TlNaS₂ [R3̄m, rhombohedral] / DFT (r2SCAN) / phonon cutoff frequency: 278 cm⁻¹ / highest zone-centre LO frequency: 274 cm⁻¹ / DOS-weighted average phonon frequency ωav: 151 cm⁻¹ / first-moment Debye temperature: 290 K / largest gap in the vibrational density of states (VDOS): 0 cm⁻¹ / zero-point energy correction: 28.1 meV atom⁻¹